Calculated properties

We ran DFT (PBEsol) on ZnTaGe2 [P4/mmm, #123] and found that its formation energy is 0.06 eV/atom. We ran DFT (PBEsol) on ZrHfGe2O8 [I-4, #82] and found that its bulk modulus B_0 is 227 GPa. We ran HSE06 hybrid DFT on LaPtGe3 [I4mm] (-1.5% uniaxial strain along [001]) and found that its lowest zone-center optical phonon frequency (negative if imaginary) is 78.96 cm-1. We ran DFT (PBEsol) on ZrCd [P4/nmm, #129] and found that its average volume per atom is 21.0 Å³/atom. When MnRu2Sb [Fm-3m] is calculated with DFT-LDA, the formation energy is 0.04 eV/atom. We ran r2SCAN meta-GGA on AlAg6In [P4/mmm, #123] and found that its mass per unit volume is 9.355 g/cm^3, its average nearest-neighbour interatomic distance is 2.867 Å, its a is 5.928 Å, its unit-cell parameter c is 3.985 Å and its average In-site bond length (12 nearest neighbors) is 2.950 Å. When Na4H3F [I4/mmm] is calculated with HSE06 hybrid DFT, the calculated band-gap energy is 5.08 eV. We ran SevenNet-0 (machine-learned potential) on CuSrBaO2Se [I4/mmm, #139] and found that its shear modulus (VRH average) is 30.67 GPa, its Hill Young's modulus E_H is 78.87 GPa, its highest Γ-point phonon frequency of the simulation cell is 437.4 cm-1, its Ba2CuO2Se–Sr2CuO2Se mixing energy (P4/mmm endmembers as reference) is 15.71 meV/atom, its Poisson's ratio (Voigt–Reuss–Hill average) is 0.286 and its isotropic aggregate V_P is 4.273 km/s.